| Compound | Symmetry | Method | Surface energy [J/m2] |
|---|---|---|---|
| SnVO₄(100) slab | I4₁md, tetragonal | r²SCAN | 0.66 |